clean m-HfO$_{2}$($\bar{1}$11), N atom (bonded to H and 2 Si, and to Hf of the surface) of intact adsorbed SiMe3(NHSiMe3), coverage 0.76 per nm²
functional: r2SCAN on r2SCAN+rVV10 geometries
remark: at best metastable, as a reacted form is lower
Bader charge on N in the ground state: -1.97 e
final-state Bader charge of N, including the core-hole charge: -1.58 e
ΔN$_{Bader}$ of the adsorbate (core-hole state minus ground state, overestimates charge transfer): 0.16

bare amorphous InGaZnO4, N atom (bonded to 2 C and Zr, and to In of the surface) of intact adsorbed Zr(NMe2)4, coverage 0.86 per nm²
functional: r2SCAN on r2SCAN+rVV10 geometries
remark: one small patch, and a learned potential made the glass; partly dissociated, with a bond stretched by over 18%
Bader charge on N in the ground state: -1.27 e
final-state Bader charge of N, including the core-hole charge: -1.20 e
ΔN$_{Bader}$ of the adsorbate (core-hole state minus ground state, overestimates charge transfer): 0.27

β-Si$_{3}$N$_{4}$(0001) termination carrying 6.0 NH$_{2}$ + 6.0 NH per nm², surface N atom (bonded to 2 Si, and to Al of the adsorbate; 1.4 Å below the adsorbate-free surface's top heavy atom) beside the adsorbed product of the step N-H* + AlMe3 → N-AlMe2* + CH4, coverage 0.67 per nm²
functional: r2SCAN on r2SCAN+rVV10 geometries
remark: the product may have lower forms
Bader charge on N in the ground state: -2.32 e
final-state Bader charge of N, including the core-hole charge: -1.72 e

CoSi$_{2}$(111) (bare, Si-Co-Si termination), N atom (bonded to 2 C and Si) of intact adsorbed SiH(NMe2)3, coverage 0.91 per nm²
functional: r2SCAN on r2SCAN+rVV10 geometries
remark: at best metastable, as a reacted form is lower; the hole is probably overscreened in this small cell; a charge-transfer final state, so the main line may lie higher
final-state Bader charge of N, including the core-hole charge: -1.33 e
ΔN$_{Bader}$ of the adsorbate (core-hole state minus ground state, overestimates charge transfer): 0.51

Si$_{2}$N$_{2}$O (disilicon dinitride oxide) (space group Cmc2$_{1}$), O monovacancy complexed with an O monovacancy, charge +2
functional: r²SCAN
remark: the vacancy's electrons may be shared out unevenly
mean QTAIM charge q(N) of 4 atoms 4.3 Å from the centre of the defect: -2.28 e

AlN(0001) with a 3:4 ratio of adsorbed F to top-layer Al, surface N atom (bonded to 4 Al; 2.2 Å below the surface's top heavy atom; one of 7 alike)
functional: r2SCAN on r2SCAN+rVV10 geometries
remark: the slab has an unscreened polarization field
Bader charge on N in the ground state: -2.36 e
final-state Bader charge of N, including the core-hole charge: -1.75 e
peak-to-peak variation of the initial-state nitrogen 1s shift among like atoms: 0.20 eV

bare α-Al2O3(0001), N atom (bonded to 2 C and Si, and to Al of the surface; one of 2 alike) of intact adsorbed SiH(NMe2)3, coverage 0.73 per nm²
functional: r2SCAN on r2SCAN+rVV10 geometries
Bader charge on N in the ground state: -1.56 e
final-state Bader charge of N, including the core-hole charge: -1.36 e
ΔN$_{Bader}$ of the adsorbate (core-hole state minus ground state, overestimates charge transfer): 0.13
peak-to-peak variation of the initial-state nitrogen 1s shift among like atoms: 0.12 eV

dried amorphous SiO2, with strained, exposed Si and 1.4 free OH per nm², N atom (in C8H24N4Ta; bonded to 2 C and Ta; accepting an H bond from O; one of 4 alike) of reacted Ta(NMe2)5 (split into C8H24N4Ta (on O) and C2H6N (on Si)), coverage 0.69 per nm²
functional: r2SCAN on r2SCAN+rVV10 geometries
remark: one small patch, and a learned potential made the glass; the surface is metastable, as it has a lower form; other products may be lower
Bader charge on N in the ground state: -1.25 e
final-state Bader charge of N, including the core-hole charge: -1.19 e
ΔN$_{Bader}$ of the adsorbate (core-hole state minus ground state, overestimates charge transfer): 0.13
peak-to-peak variation of the initial-state nitrogen 1s shift among like atoms: 0.40 eV

GaN (gallium(III) nitride), Mg-on-Ga substitution complexed with a H interstitial defect, charge 0, atom: N with 3 Ga at 1.91 to 1.92 Å and 1 Mg at 2.02 Å, 2.0 Å from the defect
functional: r²SCAN
ground-state Bader charge of N: -1.73 e
change in N Bader charge relative to the perfect crystal: -0.12 e

bare Ru(0001), N atom (bonded to 2 C and Si, and to Ru of the surface; one of 3 alike) of intact adsorbed SiH(NMe2)3, coverage 0.99 per nm²
functional: r2SCAN on r2SCAN+rVV10 geometries
remark: at best metastable, as a reacted form is lower
Bader charge on N in the ground state: -1.45 e
final-state Bader charge of N, including the core-hole charge: -1.31 e
ΔN$_{Bader}$ of the adsorbate (core-hole state minus ground state, overestimates charge transfer): 0.62

θ-TaN(0001), with a full layer of NH in the places of the next N, surface N atom (bonded to 3 Ta, and to Hf of the adsorbate; level with the adsorbate-free surface's top heavy atom) beside the adsorbed product of the step N-H* + HfCl4 → N-HfCl3* + HCl, coverage 1.12 per nm²
functional: r2SCAN on r2SCAN+rVV10 geometries
remark: an idealized termination; the product may have lower forms
Bader charge on N in the ground state: -1.51 e
final-state Bader charge of N, including the core-hole charge: -1.31 e

pristine Co(0001), N atom (in C6H15NSi; bonded to 2 C and Si) of reacted SiH3(NiPr2) (split into C6H15NSi (on Co) and 2 × H (on Co)), coverage 1.19 per nm²
functional: r2SCAN on r2SCAN+rVV10 geometries
remark: other products may be lower; the hole is probably overscreened in this small cell
final-state Bader charge of N, including the core-hole charge: -1.34 e
ΔN$_{Bader}$ of the adsorbate (core-hole state minus ground state, overestimates charge transfer): 0.73